First-principles data

formula; space group; system; method; DOS within ~0.4 eV of EF [states/eV per atom]
Hf6RuGa2; P-62m; Cd substituting for Ga, 1 in 6; r²SCAN; 0.957